[B1WC] intermetallic RbMgBi (space group P4/nmm), -2.25% biaxial (110) strain at constant perpendicular cell length (remark: without LO-TO splitting): top zone-centre optical mode = 256 cm^-1
[r2SCAN meta-GGA] InAlGaAs2Sb (space group Cm): ω_max(Γ) of the simulation cell = 350.3 cm^-1, InGa2As2Sb–InAl2As2Sb mixing energy (Cm endmembers as reference) = 8.695 meV per atom
[HSE12s+SOC] intermetallic Mo3Ru (space group P4/mmm): cell volume per atom = 14.9 A^3/atom
[rVV10] Hf2NbSb (hafnium niobium antimonide) (space group P4/mmm): mean density of states in a window of roughly ±0.2 eV centred on EF = 0.657 states/eV per atom, mean Fermi velocity ⟨vF⟩ = 4.169 10⁵ m/s